Calculated properties

## K2AgAuSe2 in C2/m
r2SCAN results
Se-site bond length averaged over the 2 nearest neighbours: 2.464 Å

## C8H6Se2 in P21/c, monoclinic
r²SCAN+D3(BJ) results
Se-site bond length averaged over the 2 nearest neighbours: 1.872 Å

## AsSeI in C2/m, monoclinic
rVV10 results
Se-site bond length averaged over the 2 nearest neighbours: 2.614 Å

## C14H8Se2 in P21/c, monoclinic
r²SCAN+D3(BJ) results
Se-site bond length averaged over the 2 nearest neighbours: 1.882 Å

## C14H4Se12 in P21, monoclinic
HSE06+D3 results
Se-site bond length averaged over the 2 nearest neighbours: 1.894 Å